Calculated properties

We ran HSE06 hybrid DFT on a vacancy of Te next to a vacancy of Te in zinc-blende CdTe [F-43m] (in its lowest form at each charge) (remark: not checked against measurements) and found that its min eig(Pij), elastic dipole tensor, q = +2, EF − E_VBM = 0 (positive for expansion) is 4.9 eV, its intermediate principal double-force moment of the defect (elastic dipole, positive = expansive), charge +2, Fermi level at the top of the valence band is 7.1 eV and its P_max(q = +2, EF = E_VBM), largest eigenvalue of the elastic dipole tensor (positive = expansion) is 8.1 eV.
When the complex formed by a vacancy on the Mg sublattice and Ti substituting for Mg (V_Mg–Ti_Mg) in MgO (ground-state structure at each charge state q) is calculated with DD-r2SCAN (remark: the supercell may bias an open shell's anisotropy; not checked against measurements), the min eig(Pij), elastic dipole tensor, q = -1, EF − E_VBM = 0 (positive for expansion) is 2.5 eV, the intermediate principal double-force moment of the defect (elastic dipole, positive = expansive), charge -1, Fermi level at the top of the valence band is 3.8 eV and the P_max(q = -1, EF = E_VBM), largest eigenvalue of the elastic dipole tensor (positive = expansion) is 5.3 eV.
When Zr on Ge's site next to a vacancy of Ge in rutile GeO2 [P42/mnm] (in the lowest form on its migration path) is calculated with HSE06 hybrid DFT (remark: a rival form or path lies close; not checked against measurements), the min eig(Pij), elastic dipole tensor, q = -4, EF − E_VBM = 0 (positive for expansion) is 22.2 eV, the intermediate principal double-force moment of the defect (elastic dipole, positive = expansive), charge -4, Fermi level at the top of the valence band is 34.2 eV and the P_max(q = -4, EF = E_VBM), largest eigenvalue of the elastic dipole tensor (positive = expansion) is 37.2 eV.
We ran DD-r2SCAN on the complex formed by Nb substituting for Zr and Ge substituting for Zr (Nb_Zr–Ge_Zr) in m-ZrO2 (ground-state structure at each charge state q) (remark: the supercell may bias an open shell's anisotropy; not checked against measurements) and found that its min eig(Pij), elastic dipole tensor, q = -2, EF − E_VBM = 0 (positive for expansion) is 4.6 eV, its intermediate principal double-force moment of the defect (elastic dipole, positive = expansive), charge -2, Fermi level at the top of the valence band is 7.3 eV and its P_max(q = -2, EF = E_VBM), largest eigenvalue of the elastic dipole tensor (positive = expansion) is 17.1 eV.
We ran r2SCAN meta-GGA on Al on La's site next to N on O's site in hexagonal La2O3 [P-3m1] (in its lowest form at each charge) (remark: not checked against measurements) and found that its min eig(Pij), elastic dipole tensor, q = -1, EF − E_VBM = 0 (positive for expansion) is -6.5 eV, its intermediate principal double-force moment of the defect (elastic dipole, positive = expansive), charge -1, Fermi level at the top of the valence band is -6.3 eV and its P_max(q = -1, EF = E_VBM), largest eigenvalue of the elastic dipole tensor (positive = expansion) is 0.8 eV.
We ran DD-r2SCAN on Cl on O's site next to Ge on Al's site in α-Al2O3 [R-3c] (in its lowest form at each charge) (remark: the supercell may bias an open shell's anisotropy; not checked against measurements) and found that its min eig(Pij), elastic dipole tensor, q = -1, EF − E_VBM = 0 (positive for expansion) is 28.2 eV, its intermediate principal double-force moment of the defect (elastic dipole, positive = expansive), charge -1, Fermi level at the top of the valence band is 47.2 eV and its P_max(q = -1, EF = E_VBM), largest eigenvalue of the elastic dipole tensor (positive = expansion) is 55.5 eV.
When the complex formed by Lu substituting for Hf and C substituting for O (Lu_Hf–C_O) in monoclinic HfO2 (ground-state structure at each charge state q) is calculated with r2SCAN meta-GGA (remark: not checked against measurements), the min eig(Pij), elastic dipole tensor, q = +3, EF − E_VBM = 0 (positive for expansion) is 4.7 eV, the intermediate principal double-force moment of the defect (elastic dipole, positive = expansive), charge +3, Fermi level at the top of the valence band is 13.6 eV and the P_max(q = +3, EF = E_VBM), largest eigenvalue of the elastic dipole tensor (positive = expansion) is 21.5 eV.
We ran DD-r2SCAN on In on Zn's site next to N on O's site in wurtzite ZnO [P63mc] (in its lowest form at each charge) (remark: not checked against measurements) and found that its min eig(Pij), elastic dipole tensor, q = +1, EF − E_VBM = 0 (positive for expansion) is 6.3 eV, its intermediate principal double-force moment of the defect (elastic dipole, positive = expansive), charge +1, Fermi level at the top of the valence band is 11.3 eV and its P_max(q = +1, EF = E_VBM), largest eigenvalue of the elastic dipole tensor (positive = expansion) is 11.9 eV.
We ran r2SCAN meta-GGA on the complex formed by Ge substituting for Y and F substituting for O (Ge_Y–F_O) in cubic Y2O3 (ground-state structure at each charge state q) (remark: not checked against measurements) and found that its lowest eigenvalue of the elastic dipole tensor in charge state 0 (positive for lattice expansion) is 3.0 eV, its P2 (q = 0), elastic dipole tensor eigenvalue with P1 ≤ P2 ≤ P3 (positive for expansion) is 3.7 eV and its elastic dipole tensor, max. principal value (q = 0, > 0 for expansion) is 6.8 eV.
When Pt on Si's site next to interstitial F in diamond cubic Si [Fd-3m] (in its lowest form at each charge) is calculated with DD-r2SCAN, the min eig(Pij), elastic dipole tensor, q = +1, EF − E_VBM = 0 (positive for expansion) is -1.3 eV, the intermediate principal double-force moment of the defect (elastic dipole, positive = expansive), charge +1, Fermi level at the top of the valence band is -1.3 eV and the P_max(q = +1, EF = E_VBM), largest eigenvalue of the elastic dipole tensor (positive = expansion) is 15.5 eV.
When the complex formed by P substituting for C and Mg substituting for Si (P_C–Mg_Si) in 4H-SiC (ground-state structure at each charge state q) is calculated with DD-r2SCAN (remark: the spin is unsure; not checked against measurements), the min eig(Pij), elastic dipole tensor, q = +1, EF − E_VBM = 0 (positive for expansion) is 14.1 eV, the intermediate principal double-force moment of the defect (elastic dipole, positive = expansive), charge +1, Fermi level at the top of the valence band is 29.6 eV and the P_max(q = +1, EF = E_VBM), largest eigenvalue of the elastic dipole tensor (positive = expansion) is 31.9 eV.
We ran HSE06 hybrid DFT on the complex formed by a vacancy on the O sublattice and Mg substituting for Al (V_O–Mg_Al) in rhombohedral LaAlO3 [No. 167] (ground-state structure at each charge state q) (remark: rough, as the host's stress is far from linear; the supercell may bias an open shell's anisotropy; not checked against measurements) and found that its lowest eigenvalue of the elastic dipole tensor in charge state 0 (positive for lattice expansion) is 2.8 eV, its P2 (q = 0), elastic dipole tensor eigenvalue with P1 ≤ P2 ≤ P3 (positive for expansion) is 7.3 eV and its elastic dipole tensor, max. principal value (q = 0, > 0 for expansion) is 7.6 eV.
We ran DD-r2SCAN on the complex formed by Mg substituting for Ga and Cd substituting for Ga (Mg_Ga–Cd_Ga) in GaN (ground-state structure at each charge state q) (remark: the pair may not be bound; not checked against measurements) and found that its min eig(Pij), elastic dipole tensor, q = -2, EF − E_VBM = 0 (positive for expansion) is 14.6 eV, its intermediate principal double-force moment of the defect (elastic dipole, positive = expansive), charge -2, Fermi level at the top of the valence band is 14.9 eV and its P_max(q = -2, EF = E_VBM), largest eigenvalue of the elastic dipole tensor (positive = expansion) is 18.1 eV.
When the complex formed by Sb substituting for Sn and Ga substituting for Sn (Sb_Sn–Ga_Sn) in rutile SnO2 [No. 136] (ground-state structure at each charge state q) is calculated with r2SCAN meta-GGA (remark: not checked against measurements), the lowest eigenvalue of the elastic dipole tensor in charge state 0 (positive for lattice expansion) is -12.7 eV, the P2 (q = 0), elastic dipole tensor eigenvalue with P1 ≤ P2 ≤ P3 (positive for expansion) is -10.6 eV and the elastic dipole tensor, max. principal value (q = 0, > 0 for expansion) is -7.0 eV.
We ran HSE06 hybrid DFT on Sc on Al's site next to interstitial N in wurtzite AlN [P63mc] (in its lowest form at each charge) (remark: not checked against measurements) and found that its min eig(Pij), elastic dipole tensor, q = +1, EF − E_VBM = 0 (positive for expansion) is 19.9 eV, its intermediate principal double-force moment of the defect (elastic dipole, positive = expansive), charge +1, Fermi level at the top of the valence band is 20.1 eV and its P_max(q = +1, EF = E_VBM), largest eigenvalue of the elastic dipole tensor (positive = expansion) is 30.5 eV.
We ran HSE06 hybrid DFT on Ta at an interstitial site (Ta_i) in HfSiO4 [No. 141] (most stable configuration on the diffusion path) (remark: a rival form or path lies close; the supercell may bias an open shell's anisotropy; not checked against measurements) and found that its min eig(Pij), elastic dipole tensor, q = +2, EF − E_VBM = 0 (positive for expansion) is 13.9 eV, its intermediate principal double-force moment of the defect (elastic dipole, positive = expansive), charge +2, Fermi level at the top of the valence band is 15.5 eV and its P_max(q = +2, EF = E_VBM), largest eigenvalue of the elastic dipole tensor (positive = expansion) is 32.7 eV.